DFT results

CaZn$_{4}$Se$_{4}$Te in #44 | rVV10 | m$_{e}$*: 0.10 mₑ
Si$_{3}$N$_{2}$O$_{3}$ in #63 | HSE06 (remark: doubtful: it relaxed to a cell whose proportions differ from the given one's by over 8%) | m$_{e}$*: 0.52 mₑ
W$_{3}$MoS$_{4}$O$_{4}$ in #6 | rVV10 | m$_{e}$*: 0.66 mₑ
SnHg2ZnTe4 in R3m | PBEsol (remark: doubtful: the gap is so narrow that the bands may be inverted) | m$_{e}$*: 0.09 mₑ
BiSbSTe2 in P2/m | SCAN (remark: doubtful: the gap is so narrow that the bands may be inverted) | m$_{e}$*: 0.08 mₑ
SnSiS$_{4}$ in #82 | r2SCAN (remark: doubtful) | m$_{e}$*: 0.51 mₑ
YIn2AlN4 in Cmmm | TASK | m$_{e}$*: 0.16 mₑ
YScAlN$_{3}$ in #156 | N12 (remark: doubtful: the gap is so narrow that the bands may be inverted) | m$_{e}$*: 0.27 mₑ
Ba$_{4}$B$_{2}$O$_{6}$BrCl in #156 | PBEsol | m$_{e}$*: 0.49 mₑ
CaLaSbTe in #160 | r2SCAN | m$_{e}$*: 0.31 mₑ
Cd$_{5}$S$_{2}$SeTe$_{2}$ in #160 | r2SCAN | m$_{e}$*: 0.10 mₑ
AgGa$_{4}$AlTe$_{8}$ in #111 | PBEsol (remark: doubtful: the gap is so narrow that the bands may be inverted) | m$_{e}$*: 0.09 mₑ
Na$_{2}$AuBr in #225 | HSEsol | m$_{e}$*: 0.24 mₑ
SrIn$_{2}$P$_{2}$ in #166 | PBEsol (remark: doubtful: the gap is so narrow that the bands may be inverted) | m$_{e}$*: 0.05 mₑ
Ca2Zn2SeTe3 in Cm | r2SCAN | m$_{e}$*: 0.27 mₑ
Ca4CdCuO6 in C2/m | r2SCAN | m$_{e}$*: 2.18 mₑ